Crystal, Symmetry, Theory, Result
InNi4Ce, F-43m, GGA-PBEsol, "log10 of the Kondo temperature in K 3.9; share of the time for which Ce's 4f shell is empty, in the Kondo model 44 %; mean strength of the 4f shell's mixing over the 3 eV below the Fermi level 275 meV"
TaSrO2N, Pmc21, r2SCANh, volume 13.2 Å³/atom